Simulation summary

K2BrCl (space group P4/mmm), neutral Br vacancy, 32-atom cell; PBEsol; net spin moment of the cell 1 μB; largest spin moment on one atom 0.017 μB
Ba4Sn2TiRuO12 (space group I4/mmm); AM05; largest spin moment on one atom 1.015 μB
In3GaSe2S2 (space group P3m1, No. 156), point defect Ge_In (next to 1 Ga and 3 S), with 16.7% germanium; PBE+D3(BJ) (remark: doubtful); net spin moment of the cell 0.260 μB; largest spin moment on one atom 0.054 μB
ZrTiSi2 (space group Pmn21, No. 31), (010)-oriented surface, 20.1 Å slab; PBEsol; mean distance to the nearest neighbour 2.509 Å; distance between the film's outermost nuclei 18.57 Å; shortest distance between two atoms 2.398 Å